{"formula": "rhombohedral S1 Se1 W1", "sg": "R3m, #160", "case": "freestanding sheet, 2 layers", "xc": "PET-OMat-S+D3(BJ) (machine-learned potential)", "energy of cleavage [J/m²]": 0.56}
{"formula": "W2Mo2S7Se", "sg": "Pm", "case": "sheet, 1 layer", "xc": "PBE+D3(BJ)", "energy of cleavage [J/m²]": 0.54}
{"formula": "monoclinic Ca1 Cl6 Mg2", "sg": "C2/m, #12", "case": "freestanding sheet, 1 layer", "xc": "PBE+D3(BJ)", "energy of cleavage [J/m²]": 0.19}
{"formula": "monoclinic Bi4 Sb2 Te9", "sg": "C2/m, #12", "case": "freestanding sheet, 1 layer", "xc": "PBE+D3(BJ)", "energy of cleavage [J/m²]": 0.45}
{"formula": "GeSSe", "sg": "P3m1", "case": "sheet, 3 layers", "xc": "PBE+D3(BJ)", "energy of cleavage [J/m²]": 0.39}
{"formula": "romarchite (SnO)", "case": "freestanding sheet, 1 layer", "xc": "optB88-vdW", "energy of cleavage [J/m²]": 0.48}
{"formula": "1T-HfS2", "case": "freestanding sheet, 1 layer", "xc": "vdW-DF2", "energy of cleavage [J/m²]": 0.29}
{"formula": "1T-CrTe2", "sg": "P-3m1, #164", "case": "freestanding sheet, 3 layers", "xc": "r2SCAN+rVV10", "energy of cleavage [J/m²]": 0.51}
{"formula": "AsSbSe2Te", "sg": "R3m", "case": "sheet, 2 layers", "xc": "PBE+D3(BJ)", "energy of cleavage [J/m²]": 0.46}
{"formula": "monoclinic Ga1 In5 Se6", "sg": "Cm, #8", "case": "freestanding sheet, 1 layer", "xc": "PBE+D3(BJ)", "energy of cleavage [J/m²]": 0.30}
{"formula": "CdI2-type SnSe2", "case": "freestanding sheet, 4 layers", "xc": "DFT-LDA", "energy of cleavage [J/m²]": 0.21}
{"formula": "CdI2-type MgBr2", "sg": "P-3m1", "case": "sheet, 4 layers", "xc": "PBE+D3", "energy of cleavage [J/m²]": 0.27}
{"formula": "trigonal Ga2 Ni1 S4", "sg": "P-3m1, #164", "case": "freestanding sheet, 2 layers", "xc": "MACE-MPA-0+D3(BJ) (machine-learned potential)", "remark": "not the ground state", "energy of cleavage [J/m²]": 0.32}
{"formula": "α-Bi2Se3", "case": "freestanding sheet, 1 layer", "xc": "PBEsol+D3(BJ)", "energy of cleavage [J/m²]": 0.76}
{"formula": "WMo2S6", "sg": "Cm", "case": "sheet, 3 layers", "xc": "PBE+D3(BJ)", "energy of cleavage [J/m²]": 0.57}
{"formula": "1T-CoTe2", "case": "freestanding sheet, 2 layers", "xc": "vdW-DF-C09", "energy of cleavage [J/m²]": 0.94}